Simulation summary

[r2SCAN+rVV10] α-cristobalite SiO2(101) with 4.9 single silanols per nm², loss peak (mostly the antisymmetric Si-O stretch of O bonded to two Si) in the infrared difference spectrum (after less before, reacting groups only, field normal to the surface, 20 cm-1 line width) of the step O-SiMe3* + [AlMe2(OiPr)]2 → O-Al2Me3(OiPr)2* + SiMe4 (earlier: SiMe3(NMe2) binds at O-H and loses NMe2 as HNMe2), 1.6 nm² cell (remark: such values missed their lab check in r2SCAN+rVV10; the product may have lower forms): harmonic frequency ω = 1085 cm⁻¹
[HSE06 at r2SCAN's lattice] HfO2 (space group Pca2_1), zirconium replacing hafnium adjacent to nitrogen replacing oxygen, charge +3, at a 3-fold site of O, C1 symmetry, local vibrational mode: the 2nd highest of 2, mainly a stretch of O-N (remark: its lab check passed, but had no case like this; may lie within the host's longitudinal optical band): harmonic frequency ω = 912 cm⁻¹
[DFT (PBEsol)] NH2/NH-terminated amorphous Si3N4 (4.3 NH2/nm², 4.3 NH/nm²), band of the N-H stretch of NH bonded to two Si (one mode per cell) at the reacting site before the step N-H* + SiMe3(NMe2) → N-SiMe3* + HNMe2, 1.2 nm² cell (remark: such values missed their lab check in r2SCAN+rVV10; one small patch, and a learned potential made the glass): harmonic frequency ω = 3475 cm⁻¹